Calculated properties

KV<sub>4</sub>O<sub>8</sub>(PO<sub>4</sub>)·4H<sub>2</sub>O (P2/c, no. 13)
functional: r2SCAN+U
bulk modulus: 35 GPa

CrPt<sub>8</sub>W<sub>3</sub> (Pmmm, no. 47)
functional: r²SCAN
bulk modulus: 284 GPa

C<sub>2</sub>Tc<sub>3</sub>W (P-6m2, no. 187)
functional: r²SCAN
bulk modulus: 358 GPa

Al<sub>2</sub>Mn (C2/c, no. 15)
functional: r²SCAN
bulk modulus: 96 GPa

ordered AlAs<sub>0.5</sub>P<sub>0.5</sub> (I-42d, no. 122)
functional: r²SCAN
bulk modulus: 83 GPa

LiTcO4 (Cmcm)
functional: r²SCAN
bulk modulus: 29 GPa

indium(III) telluride (In<sub>2</sub>Te<sub>3</sub>) (Cc, no. 9)
functional: r2SCAN+rVV10
bulk modulus: 24 GPa

CsAsO3 (Pbcm)
functional: r²SCAN
bulk modulus: 22 GPa